Computed values

| crystal | space group | system | functional | remark | result |
|---|---|---|---|---|---|
| clean Mo(110) surface | - | C atom (in C2H6Al; bonded to 3 H and Al, and to Mo of the surface) of the adsorbed product of the step AlHMe2 → AlMe2* + H*, coverage 0.89 per nm² | r2SCAN ΔSCF on r2SCAN+rVV10 geometries | its lab check passed, but had no case like this; the product may have lower forms | C 1s binding energy (referenced to the Fermi level, calibrated to one measured line) 283.36 eV |
| an extra Au atom in amorphous La2O3 | - | charge +1, Fermi level at mid-gap, mean over cells' lowest sites | DD-PBE0 on r2SCAN geometries | not checked against measurements; a learned potential made the glass; the glass settled further in some cells | solution energy relative to an isolated Au atom -2.09 eV |
| bare zinc-blende ZnS(110) | - | O atom (bonded to S and Zn of the surface; O-surface S 1.51 Å, O-surface Zn 1.96 Å; one of 2 alike) of reacted O3 (split into 3 × O (on S and Zn)), coverage 0.82 per nm² | r2SCAN on r2SCAN+rVV10 geometries | other products may be lower | initial-state Bader charge of O (no core hole) -1.30 e; final-state partial charge on O from Bader analysis, including the charge of the core hole -0.76 e; Bader electron gain ΔN of the adsorbate in response to core ionization (overestimates the transferred charge) 0.30; difference between the highest and lowest initial-state O 1s shifts of like atoms 0.08 eV |
| alpha-Al2O3 | R-3c | Au on Al's site, charge -1, spin 1/2, about C1 symmetry, nucleus: Al with 6 O at 1.84 to 2.01 Å, 2.86 Å from the atom with the most spin | PBEsol on HSE06 geometries | the isotropic part lacks core polarization | ²⁷Al isotropic hyperfine coupling constant -5.90 MHz; ²⁷Al dipolar hyperfine coupling b (A$_{∥}$ = a$_{iso}$ + 2b) 0.48 MHz |
| Nb_6/NH-TiN(111) (full NH layer on the next N sites) | - | lowest form found, unreacted with the surface | r2SCAN+rVV10 | this method missed its lab check; a larger cell may hold a lower, longer shape; rests on an intact structure that is metastable against reacting with the surface; an idealized termination | binding energy per atom relative to isolated adatoms (positive = bound) 0.44 eV; energy cost of splitting off one atom as an isolated adatom 0.55 eV; formation energy per atom with respect to bulk metal 1.92 eV; E$_{b}$ = (E$_{slab}$ + n E$_{atom}$ − E$_{cluster}$/slab)/n 4.84 eV; binding energy relative to separate adsorbed clusters of 4 and 2 atoms (positive if bound) 0.15 eV; binding energy relative to separate adsorbed clusters of 3 and 3 atoms (positive if bound) 0.27 eV |
| a-InGaZnO (In:Ga:Zn = 1:1:4) | - | Zn atom (bonded to 4 O; to 5 O without the defect; 2.64 Å from the defect) at an O vacancy holding one H (charge +1; as H on metal; the missing O was bonded to 1 In, 1 Ga and 2 Zn; nearest metals Ga at 1.8 Å, Zn at 2.0 Å, In at 2.5 Å, Zn at 2.6 Å and Ga at 3.2 Å) | r2SCAN meta-GGA | such values missed their lab check; a learned potential made the glass | ⁶⁷Zn quadrupolar coupling constant C_Q 35.9 MHz; asymmetry η$_{Q}$ of the quadrupole coupling tensor 0.28 |
| monoclinic ZrO$_{2}$ | #14 | strontium atom occupying a zirconium lattice site paired with hydrogen at an interstitial site, charge -1 | r2SCAN meta-GGA | such values missed their lab check, which had only other elements | Zr 3d binding energy shift from the defect-free crystal in the initial-state approximation, for one atom 2.6 Å from the defect centre (lower value of 2 site types at this distance) -0.24 eV; initial-state chemical shift of the zirconium 3d binding energy, referenced to the perfect lattice, for the atom with the higher value of 2 distinct kinds lying 2.6 Å from the centre of the defect 0.01 eV; initial-state chemical shift of the zirconium 3d binding energy for one atom 3.2 Å from the centre of the defect, referenced to the perfect lattice -0.42 eV; initial-state chemical shift of the zirconium 3d binding energy for one atom 4.4 Å from the centre of the defect, referenced to the perfect lattice -0.07 eV |
| W(110), with half a layer of O in threefold hollows (2×1) | - | surface W atom (bonded to 2 O and 10 W, and to N of the adsorbate; 1.1 Å below the adsorbate-free surface's top heavy atom) beside the adsorbed product of the step N2H4 → NHNH2* + H* (N2H4 dissociates at a bond to H), coverage 0.88 per nm² | r2SCAN on r2SCAN+rVV10 geometries | the product may have lower forms | initial-state Bader charge of W (no core hole) 0.86 e; final-state partial charge on W from Bader analysis, including the charge of the core hole 0.31 e |
| (101) surface of α-cristobalite SiO$_{2}$ with 4.9 Q³ silanols per nm² | - | reaction O-SiH2I* + H2O2 → O-SiHI(OH)* + H2O (oxidant's insertion; following O-H* + SiH2I2 → O-SiH2I* + HI; the grafted Si is bonded to one O of the surface), 1.63 nm² cell | RPBE//r2SCAN+rVV10 | not checked against measurements | energy change on reactant adsorption (adsorbed minus separated) -0.19 eV |
| monoclinic Ga$_{2}$O$_{3}$ | - | lithium atom occupying a gallium lattice site paired with a tin atom occupying a gallium lattice site, charge 0, spin 1/2, on the Ga site with 6 O at a mean 2.00 Å and the Ga site with 6 O at a mean 2.00 Å, about C1 symmetry, nucleus: Ga with 6 O at 1.93 to 2.05 Å, 2.05 Å from the atom with the most spin | PBEsol on HSE06 geometries | the isotropic part lacks core polarization | Fermi contact term for ⁶⁹Ga -46.4 MHz; dipolar hyperfine coupling T(⁶⁹Ga) (A∥ = A$_{iso}$ + 2T) -0.53 MHz |
| SiO$_{2}$-on-Si$_{3}$N$_{4}$ structure | - | Si atom (bonded to 3 O at 1.65 to 1.70 Å and 1 Si at 2.36 Å; 1.3 Å from the defect's centre; 1.5 Å into the amorphous SiO2 from the interface) at an O vacancy (charge -2; 0.4 Å into the amorphous SiO2 from the interface) in a stack | r2SCAN ΔSCF on HSE06 geometries | atoms' shifts narrowly missed their lab check; one small model of the interface; the carrier is trapped on other atoms nearby; the frozen core made Si's shifts 12% too large in test molecules | Si 2p CLS vs. the same atom with the defect absent -2.52 eV |
| Si(100)-(2×1)-H with singly H-terminated dimer atoms | - | reaction Si-H* + Cu(dmap)2 → Si-Cu(dmap)* + Hdmap (ligand exchange on a hydrogen-ended surface; dmap = 1-dimethylamino-2-propoxo), 1.18 nm² cell | RPBE//r2SCAN+rVV10 | not checked against measurements; a lower path may exist; crowded by its periodic images; the saddle may be that of another motion | energy barrier measured from the adsorbed state 0.75 eV; E$_{TS}$ − E(separated reactants) 1.24 eV; E$_{a}$,rev (from adsorbed products) 0.23 eV |
| rock salt TaC | - | nickel atom occupying a tantalum lattice site | RPBE | not checked against measurements | algebraically smallest eigenvalue of P$_{ij}$, the elastic dipole tensor (positive if the crystal expands) -1.6 eV; second-largest principal component of the elastic dipole tensor (positive if the defect expands the lattice) -1.6 eV; largest principal value of the elastic dipole tensor (positive for lattice expansion) 2.3 eV |
| amorphous In-Ga-Zn oxide (In:Ga:Zn = 1:2:1) | - | O atom (bonded to 1 In, 1 Ga and 2 Zn; to 1 In, 1 Ga and 1 Zn without the defect; 3.97 Å from the defect) at interstitial H (charge +1; as a hydroxyl; nearest metals Ga at 2.5 Å, Ga at 2.5 Å, Zn at 2.9 Å, In at 3.0 Å and In at 4.0 Å) | LAK on r2SCAN geometries | such values missed their lab check; a learned potential made the glass; includes a lasting rearrangement of the glass | ¹⁷O quadrupole coupling C_Q (eQV_zz/h) -2.47 MHz |
| cubic N1 Zr1 | #225 | iron atom occupying a nitrogen lattice site | r2SCAN meta-GGA | - | Bader charge on Fe -1.87 e; local magnetic moment on Fe 0 μB; V$_{rel}$ 10.4 Å3; nearest Fe–Zr separation 2.35 Å |
| reaction Ru(hfac)2(CO)2(g) → Ru(s) + 13/2 C(s) + 5/2 CF4(g) + 3 CO2(g) + 2 HF(g) | - | hfac: hexafluoroacetylacetonate | RPBE//rev-vdW-DF2 | this method missed its lab check, putting depositions too far uphill | reaction energy without zero-point or thermal corrections -4.92 eV; ΔG$_{rxn}$ (200 °C, each gas at 1 bar) -9.56 eV; ΔG$_{rxn}$ (300 °C, each gas at 1 bar) -10.45 eV; ΔG$_{rxn}$ (400 °C, each gas at 1 bar) -11.33 eV |
| breakdown of SiH$_{3}$SiH$_{2}$SiH$_{2}$ already adsorbed on Co/Si-terminated CoSi$_{2}$(110) into SiH$_{2}$SiH$_{2}$* and SiH$_{3}$* | - | - | rev-vdW-DF2 | this method missed its lab check; a bond is so stretched that an adsorbate may be little more than its pieces; the barrier may be far too high, as the path may not begin at the reactant's lowest pose; no saddle, as the path falls straight to the products | activation energy along the proposed path, from the adsorbed reactant 0.42 eV |
| amorphous Ga-Zn oxide (Ga:Zn = 2:1) | - | O atom (bonded to 2 Ga and 1 Zn; to 2 Ga and 2 Zn without the defect; 2.56 Å from the defect) at an O vacancy (charge 0; the missing O was bonded to 3 Ga; nearest metals Ga at 1.4 Å, Ga at 1.5 Å, Ga at 2.8 Å, Ga at 3.4 Å and Ga at 3.6 Å) | r2SCAN meta-GGA | not checked against measurements; a learned potential made the glass; includes a lasting rearrangement of the glass; with the core hole its sign may differ | O 1s binding energy shift in the initial-state approximation, relative to the O mean in the pristine film -0.25 eV; defect-induced initial-state shift in the O 1s binding energy of the same atom -0.21 eV |
| gas-phase protolysis Rh(C2H4)2Cp + CH$_{3}$CH$_{2}$OH → Rh(CH$_{3}$CH$_{2}$O)(C$_{2}$H$_{4}$)$_{2}$ + CpH | - | - | ωB97M-V//ωB97X-D3(BJ) | this method missed its lab check on activation energies; the saddle lies below the separated products | ΔH‡ (298 K, singlet path, vs. separated reactants) 128.1 kJ mol⁻¹ |
| SiClN(C(CH$_{3}$)(NCH$_{3}$))(CH$_{3}$)* → SiN(C(CH$_{3}$)(NCH$_{3}$))(CH$_{3}$)* + Cl* over ScSi(010), Sc/Si termination, axes c < a < b | - | - | optB88-vdW//rev-vdW-DF2 | not checked against measurements | ΔE$_{r}$ (each adsorbed species calculated separately) -1.12 eV |
| Ga1 N1 | - | lithium atom occupying a gallium lattice site paired with a manganese atom occupying a gallium lattice site, charge -2, spin 2, about Cs symmetry, nucleus: Ga with 4 N at 1.93 to 1.96 Å, 3.23 Å from the atom with the most spin, mean of 2 alike | r2SCAN on HSE06 geometries | the isotropic part lacks core polarization; in a test radical the isotropic part was over 25% off the all-electron value | Fermi contact term for ⁶⁹Ga 15.0 MHz; dipolar hyperfine coupling T(⁶⁹Ga) (A∥ = A$_{iso}$ + 2T) 0.71 MHz |
| hydroxylated monoclinic ($\bar{1}$11) HfO$_{2}$ with surface densities of 2.3 × 10¹⁴ cm⁻² terminal OH, 2.3 × 10¹⁴ cm⁻² bridging OH and 2.3 × 10¹⁴ cm⁻² H$_{2}$O | - | N atom (in C6H18N3Zr; bonded to 2 C and Zr; one of 2 alike) of the adsorbed product of the step O-H* + Zr(NMe2)4 → O-Zr(NMe2)3* + HNMe2, coverage 0.76 per nm² | r2SCAN+rVV10 | the product may have lower forms | d_N-C 1.45 Å; d_N-Zr 2.09 Å; Δz above the uppermost heavy atom of the adsorbate-free surface 2.6 Å |
| a shorted capacitor of polar (Pca21) Hf0.5Zr0.5O2 (001) between W(110) electrodes | - | 8 cation planes thick, ordered alloy, bcc W strained to fit the film, abrupt single-domain model, polarization counted from cubic fluorite, with 1/2 O added and 1/2 H added for each outermost cation at its top interface, at the top electrode | PBEsol on r2SCAN+rVV10 geometries | the same calculation in r2SCAN+rVV10 missed its lab check; includes any change in the interface's bonding | switching-induced shift of the electron injection barrier (P away from minus toward the electrode) -0.11 eV |
| amorphous In-Ga-Zn oxide (In:Ga:Zn = 3:2:1) | - | Zn atom (neighbours O at 1.93, 1.97, 1.99 and 2.06 Å; nearest metal Ga at 3.10 Å), defect-free, quenched sample 8 | r2SCAN meta-GGA | not checked against measurements; a learned potential made the glass | Zn 1s binding energy shift in the initial-state approximation, relative to the Zn mean in the pristine film 0.10 eV |
| bare (111) slab of bixbyite-phase In$_{2}$O$_{3}$ | - | O atom (bonded to H and C, and to In of the surface; donating an H bond to O) of intact adsorbed MeOH, coverage 0.56 per nm² | HSE06 ΔSCF on r2SCAN+rVV10 geometries | - | O 1s BE (vs. E$_{vac}$ of the adsorbate-free surface, one-point calibration to experiment) 538.27 eV; XPS chemical shift of O 1s from the substrate component 3.37 eV |
| gaseous SbH2(NiPr2)⁻ | - | doublet, anion of: (diisopropylamido)dihydridoantimony | ωB97X-D3(BJ) | the ion is at best metastable | maximum Hirshfeld spin population (α − β) of one monoatomic hydrogen ligand on the central antimony 0.09; NiPr2 ligand Hirshfeld spin population 0.30 |
| beta-Si$_{3}$N$_{4}$ | - | rhodium at an interstitial site, charge -2, spin 1/2, about C3h symmetry, nucleus: Si with 4 N at 1.77 to 1.85 Å and 1 Rh at 2.47 Å, 2.47 Å from the atom with the most spin, mean of 3 alike | PBEsol on HSE06 geometries | this charge is never the stable one | spin-up minus spin-down electron count in the atom's Voronoi cell 0.046 electrons |
| hexagonal N1 Ta1 | #187 | scandium diffusing by the vacancy mechanism, on Ta's site, paired with a vacancy of Ta | optB86b-vdW on r2SCAN geometries | not checked against measurements; activation energies built on it missed their lab check | migration barrier within the (001) plane 3.79 eV; upper bound on the 3D migration barrier 4.11 eV; highest transition-state energy among the impurity hops, referenced to the ground-state impurity–vacancy complex 2.07 eV |
| acetylacetone (enol) adsorbed on GaAs(100)-(2×2), ending in As-S pairs | - | coverage 0.78 per nm², intact | r2SCAN+rVV10 | - | total Bader charge summed over the adsorbate atoms, net of nuclear charge -0.03 e; adsorption-induced vacuum level shift -0.92 eV |
| HfSiO$_{4}$/Si(001) interface | - | Si atom (bonded to 1 O at 1.67 Å, 2 Si at 2.36 to 2.37 Å and 1 Hf at 2.79 Å; 1.3 Å from the defect's centre; 0.4 Å into the Si from the interface) at an O vacancy (charge 0; 0.4 Å into the amorphous HfSiO4 from the interface) in a stack | r2SCAN ΔSCF on HSE06 geometries | atoms' shifts narrowly missed their lab check; one small model of the interface; the frozen core made Si's shifts 12% too large in test molecules | Si 2p CLS vs. the same atom with the defect absent -1.07 eV |
| bilayer of WSiGeN4 (N-Ge-N-W-N-Si-N from the bottom) on WSi2N4 midway between AbBcBbA BaAcAaB and AbBcBbA CbBaBbC stacking | - | sites lettered from the bottom, anions in capitals, strained to a common lattice | r2SCAN+rVV10 | not checked against measurements | ΔE relative to AbBcBbA BaAcAaB stacking 34.26 meV per unit cell; vertical separation between the closest atomic planes of neighboring layers 3.017 Å; electrostatic potential step Δφ across the slab (vacuum above minus below) 558.5 mV |
| a single Cu adatom on Al(111) with Co in a quarter of its top layer | - | - | transition-state theory on PBEsol | not checked against measurements; the adatom is partly embedded, or the surface buckles under it; the clean slab's structure differs between functionals; the added element's arrangement is assumed | jump rate per path in the next-easiest direction after the easiest at 25 °C 9.4e-20 s⁻¹; jump rate per path in the next-easiest direction after the easiest at 100 °C 2.1e-13 s⁻¹; jump rate per path in the next-easiest direction after the easiest at 250 °C 3.8e-06 s⁻¹; jump rate per path in the next-easiest direction after the easiest at 400 °C 0.039 s⁻¹ |